Calculated properties

Compound, Symmetry, Case, Functional, Remark, Result
a-SiO2 functionalized with OH at 4.1 groups/nm², -, "C atom (in a molecule with no bond to the surface; bonded to 3 H and C; one of 3 alike) of intact adsorbed dicobalt hexacarbonyl tert-butylacetylene, surface coverage 0.69 nm⁻²", HSE06 ΔSCF on r2SCAN+rVV10 geometries, "not checked against measurements; one small patch, and a learned potential made the glass; the surface is metastable, as it has a lower form", core-level C 1s binding-energy shift (relative to C bonded to 3 H and C in gaseous CCTBA) -1.18 eV
zincblende SiGe, "F-43m, #216", "Hg incorporated on the Si sublattice, atomically ordered alloy, net magnetization 1 μB/cell (q = -1), 0 μB/cell (q = -2)", r²SCAN, less sure for a partly filled level; such energies were too low in their lab check, "photon energy of vertical emission on electron capture at charge -1, if radiative 0.23 eV; vertical absorption energy for exciting an electron from the defect at charge -2 to the conduction band 0.33 eV; photon energy of vertical emission on hole capture at charge -2, if radiative 0.44 eV; vertical excitation energy from the VBM to the defect level, initial charge state -1 0.54 eV"
gaseous SiF2BrI⁺, -, "doublet, cation of: bromodifluoroiodosilane", ωB97X-D3(BJ), -, energy of zero-point vibrations 0.232 eV; min. harmonic vib. freq. 72 cm⁻¹; max. harmonic vib. freq. 1074 cm⁻¹
bare W(110), -, "O atom (bonded to 3 W of the surface) of the adsorbed product of the step MoO2Cl2 → MoOCl2* + O*, coverage 0.88 per nm²", r2SCAN+rVV10, the product may have lower forms, shortest O(adsorbate)–W(surface) bond length 2.01 angstrom; d_max(O–W) to the surface 2.10 angstrom; height above the topmost non-hydrogen atom of the adsorbate-free surface 1.2 angstrom
diamond cubic silicon, -, "Sn-vacancy complex (Sn_Si–V_Si), charge state 0, total spin 1, approximate point group D3d", DD-PBE0 on HSE06 geometries, the ground state is unsure, total silicon spin population 2.00 electrons; total tin spin population 0.00 electrons
the gas-phase ion-pair formation e⁻ + MoO2Me → MoO2⁻ + CH3⁺ + e⁻, -, -, ωB97M-V//ωB97X-D3(BJ), not checked against measurements, thermochemical threshold at 0 K 10.65 eV
sinoite (disilicon dinitride oxide), -, Al incorporated on the Si sublattice, HSE, a lower state may be missing; a further charge may be stable; not checked against measurements, lowest stable net charge -1 e
an isolated pair of neutral Ca and I atoms, -, "lowest electronic state found, relative to the separate atoms", scalar-relativistic MP2, not checked against measurements, potential energy of interaction with the atoms 1.2 Å apart 89.95 eV; potential energy of interaction with the atoms 1.3 Å apart 62.73 eV; potential energy of interaction with the atoms 1.4 Å apart 44.44 eV; potential energy of interaction with the atoms 1.5 Å apart 31.35 eV; potential energy of interaction with the atoms 1.6 Å apart 21.93 eV; potential energy of interaction with the atoms 1.8 Å apart 9.786 eV